GGA-PBEsol run on La₂Y₂Mg₂AlGa (space group P4mm), 1 + 1 superlattice finished: volume = 26 Å³/atom
GGA-PBEsol run on Li2Lu2Pd2SiGe (space group P3m1), 3 + 3 superlattice finished: hole mass (harmonic mean over directions) = 0.242 m_e, shear modulus (Hill average) = 47.81 GPa, Young's modulus (Hill average) = 124.8 GPa, Poisson's ratio (Hill average) = 0.305, longitudinal speed of sound in a polycrystal = 4.372 km/s, transverse speed of sound in a polycrystal = 2.317 km/s